PBEsol run on C3Si2 [R3m], (0001) plane strained biaxially by +1.5% finished: conduction-band effective mass = 0.41 m_e
HSE06@PBE run on lithium gallium nitride [I4_1/amd] finished: computed energy band gap = 2.69 eV [observed: Li3GaN2 (Ia-3): optical gap = 4.15 eV (optical absorbance)]